* YMoC$_2$ in Pnma, No. 62: r²SCAN (remark: with most of the surface rearranged) elongation of the equilibrium crystal shape 1.03, degree of flatness of the equilibrium particle shape 1.05, surface area fraction of the dominant form on the equilibrium crystal shape 54 %, weighted surface energy of the Wulff shape 1.718 J/m², 5 nm particle formation energy -0.181 eV/atom, sphericity Ψ of the equilibrium particle shape 0.93
* Fe6Si2B in P-62m: r²SCAN mean atomic volume 10.7 Å³/atom
* NaTlTe in Pnma, No. 62: the study of doping limits (r2SCAN+rVV10, against HSE06's band edges) p-type Fermi level limit above E$_v$ -0.11 eV, n-type doping limit (E$_{CBM}$ − E$_F$) 0.046 eV
* AlCl3 in C2/m: r²SCAN total magnetic moment per atom 0.00 μB/atom
* BaMg$_2$Ga$_2$N$_4$ in P4/m, No. 83: r2SCAN+U ΔSCF, scaled to measurement estimated position of the lowest-energy 4f–5d absorption of trivalent cerium 2.26 eV
* Sr$_2$CuF$_6$ in Cmce, No. 64: r2SCAN+rVV10 E$_f$ -3.48 eV/atom
* Ba$_3$ScBi$_3$ in Cmce, No. 64, magnesium at the scandium position (MgSc): r2SCAN+rVV10, against HSE06's band edges acceptor charge transition level referenced to the VBM 0.22 eV, deepest defect level measured from the nearest band edge 0.22 eV, defect PL peak position 0.82 eV, classical barrier for nonradiative carrier capture 0.85 eV
* bonaccordite (Ni$_2$FeO$_2$(BO$_3$)): r2SCAN+U K$_0$ 191 GPa
* TiV in P2$_1$/m, No. 11: r²SCAN E$_f$ 0.04 eV/atom
* Sr$_2$CuO$_3$ in Immm, No. 71: r2SCAN+U volumetric mass density 5.47 g/cm3, energy relative to competing phases -30 meV atom⁻¹
* (110)-oriented cubic double perovskite Sr$_2$AlNbO$_6$ surface: r2SCAN+rVV10 E$_{vac}$ − E$_{VBM}$ (semilocal DFT) 6.88 eV, semilocal EA 3.38 eV
* In$_2$Te$_5$(I): HSE calculated smallest direct gap 1.64 eV, calculated band gap with SOC 1.23 eV